compound & space group & method & energy of formation [eV per atom] \\
\hline
monoclinic VMnO4 & #15 & r2SCAN+U+rVV10 & -2.19 \\